Simulation summary

When Cs<sub>2</sub>CuGaCl<sub>6</sub> (#160) is calculated with r2SCAN+rVV10, the formation energy from the elements is -1.67 eV per atom.